Computed values

r2SCAN+rVV10 gives a free-standing (100) slab of tetragonal (P42/nmc) Hf₀.₅Zr₀.₅O₂ with 8 cation layers (indexing basis (a, b, c) = (3.6, 3.6, 5.2) Å, interleaved Hf and Zr planes, ε∥ = -3% (biaxial), both faces bare) (remark: not checked against measurements; the film left that phase as it relaxed, and what it became depends on the search) an average bond length d_avg of O coordinated to 2 metal atoms at the surface with lower E_vac of 2.04 Å, an average Bader charge of O bonded to 2 cations at the surface with the lower vacuum level of -1.24 e, an average bond length d_avg of O coordinated to 3 metal atoms at the surface with lower E_vac of 2.12 Å and an average Bader charge of O bonded to 3 cations at the surface with the lower vacuum level of -1.30 e. r2SCAN+rVV10 predicts that a free-standing (112) slab of tetragonal (P42/nmc) ZrO₂ with 8 cation layers (indexed using lattice parameters 3.6, 3.6 and 5.2 Å, applied biaxial strain of +1.5%, nothing adsorbed) (remark: not checked against measurements; it may have no barrier to the lower form; only metastable) has a mean cation–O bond length for 2-coordinate O at the surface of 1.99 Å, an average q_Bader of surface O bound to 2 cations of -1.25 e, a mean cation–O bond length for 3-coordinate O at the surface of 2.16 Å and an average q_Bader of surface O bound to 3 cations of -1.34 e. r2SCAN+rVV10 gives a free-standing (111) film of 5 cation layers cut from polar orthorhombic (Pca21) HfO2 (polar axis c, with 1 × (O²⁻ added on the positive face and O²⁻ taken off on the negative face) per 45 Å² cell) (remark: not checked against measurements) a mean bond distance from O to its 2 nearest-neighbor cations at the surface the polarization points away from of 1.99 Å, a mean net atomic charge from Bader analysis for oxygen bonded to 2 cations on the face at the negative end of the polarisation of -1.30 e, a mean bond distance from O to its 3 nearest-neighbor cations at the surface the polarization points away from of 2.18 Å, a mean net atomic charge from Bader analysis for oxygen bonded to 3 cations on the face at the negative end of the polarisation of -1.35 e, a mean bond distance from O to its 4 nearest-neighbor cations at the surface the polarization points away from of 2.19 Å and a mean net atomic charge from Bader analysis for oxygen bonded to 4 cations on the face at the negative end of the polarisation of -1.35 e. r2SCAN+rVV10 gives a free-standing (112)-oriented anatase TiO₂ film (I41/amd, 6 cation layers thick) (both in-plane lattice parameters strained by -2%, bare faces) (remark: not checked against measurements) a mean cation–O bond length for 2-coordinate O at the surface of 1.84 Å, an average q_Bader of surface O bound to 2 cations of -1.08 e, a mean cation–O bond length for 3-coordinate O at the surface of 1.94 Å and an average q_Bader of surface O bound to 3 cations of -1.14 e.